DFT results

compound & system & theory & remark & Franck–Condon level for the +1 → +2 charge change, measured up from the VBM of monolayer WS$_{2}$ [eV] & reorganization energy in the final charge state, q = +1 → +2 [eV] & ΔQ = (Σ m$_{i}$ ΔR_i²)^½ between charge states +2 and +1 [amu^½ Å] \\
\hline
W on Hf's site near the interface of amorphous HfO2 on monolayer WS2 & 2.8 Å into the amorphous HfO2 from interface 1, at a site bonded to 6 O & HSE06+D3(BJ) & one site in one model; not converged with the cell's size; this method missed its lab check & 0.83 & 1.13 & 3.6 \\